Q: What does DFT (PBE) give for the (110) surface of anatase HfO2 [I41/amd] (4.2 Å film)?
A: The ⟨dNN⟩ is 1.975 angstrom, the slab thickness between the outermost nuclei is 2.950 angstrom and the minimum interatomic distance is 1.936 angstrom.

Task: estimate the DFT (PBE) result for the (010) facet of TiW2 intermetallic [No. 65] (thickness t = 6.7 Å).
Answer: ⟨dNN⟩ 2.705 angstrom, slab thickness between the outermost nuclei 4.421 angstrom and minimum interatomic distance 2.689 angstrom

Q: What does DFT (PBEsol) give for the ZrTiGe2Si2 (100) surface [No. 5] (thickness t = 6.6 Å)?
A: The ⟨dNN⟩ is 2.598 angstrom, the slab thickness between the outermost nuclei is 4.531 angstrom and the minimum interatomic distance is 2.506 angstrom.

Q: What does DFT (PBE) give for the (010) surface of SnGeN2 [Ima2] (3.9 Å film)?
A: The ⟨dNN⟩ is 1.883 angstrom, the slab thickness between the outermost nuclei is 2.264 angstrom and the minimum interatomic distance is 1.741 angstrom.

Q: What does DFT (PBEsol) give for the (0001) surface of Pt2Si3 [P63/mmc] (12.0 Å film)?
A: The ⟨dNN⟩ is 2.428 angstrom, the slab thickness between the outermost nuclei is 10.01 angstrom and the minimum interatomic distance is 2.346 angstrom.

Q: What does DFT (PBEsol) give for the (001) facet of PdNi intermetallic [No. 12] (thickness t = 4.3 Å)?
A: The ⟨dNN⟩ is 2.448 angstrom, the slab thickness between the outermost nuclei is 2.644 angstrom and the minimum interatomic distance is 2.448 angstrom.

Task: estimate the DFT (r2SCAN) result for the InGa3As2Sb2 (11-20) surface [No. 156] (thickness t = 10.7 Å).
Answer: ⟨dNN⟩ 2.527 angstrom, slab thickness between the outermost nuclei 9.692 angstrom and minimum interatomic distance 2.398 angstrom

Task: estimate the rVV10 result for a sheet of SnSb2Te4 [R-3m] (2 layers).
Answer: ⟨dNN⟩ 3.104 angstrom, vertical distance between the top and bottom atoms 25.25 angstrom and mean interlayer d-spacing 14.02 angstrom